compound; symmetry; system; method; remark; result
BaHf4S8; R-3m; neutral Ar interstitial, 26-atom cell, from the pure elements; MS-PBEl; doubtful: it includes the strain energy of another functional's geometry; formation enthalpy 0.81 eV
ordered ScAs0.5Sb0.5(11-20) slab; R-3m; 3.9 Å thick film; PBEsol; -; conduction band minimum below the vacuum level 4.13 eV
Sr5CaAs4P2; Amm2; -; r2SCAN; -; electron effective mass m* 0.22 mₑ
Mg14NiSn; P-6m2; -; PBEsol; -; electronic density of states near the Fermi level (within about 0.4 eV) 0.384 states/eV per atom
Ta3W2Mo3; R-3m; Nb substituting for Ta, 1 in 12; vdW-DF; doubtful: it includes the strain energy of another functional's geometry; energy of substitution 0.13 eV
Ca2Pd3AuGa4; C222; Al substituting for Ga (site 2 of 3), 1 in 12; HSE12s; doubtful: the cells may differ in a second way, such as a distortion that only some of them made, so their differences needn't come from the stated change; electronic density of states near the Fermi level (within about 0.4 eV) 0.390 states/eV per atom
SrB2MnO6; R-3; Se substituting for O, 1 in 24; optB88-vdW+U; -; "net spin magnetic moment per cell 12 μB; largest atomic spin magnetic moment 3.243 μB"
ordered Zr0.5Ti0.5N(10-10) slab; P-3m1; 3.6 Å thick film; PBEsol; -; electronic density of states near the Fermi level (within about 0.2 eV) 0.752 states/eV per atom
ordered Ge2.5Si1.5C; Imm2; -; HSE06; doubtful: it includes the strain energy of another functional's geometry; formation energy per atom 0.41 eV atom⁻¹
Pd3Au8; C2/m; neutral vacancy on the Au sublattice (site 1 of 4), 33-atom supercell; PBEsol; -; electronic density of states near the Fermi level (within about 0.4 eV) 0.352 states/eV per atom
Nb2CN; Cmc21; (110) surface, 4.1 Å film; HSE12s; -; calculated band gap Eg 0.00 eV
Cu2HfS2Se; C2/m; (100) surface, 9.2 Å film; HSE12; -; calculated direct gap Eg,dir 2.331 eV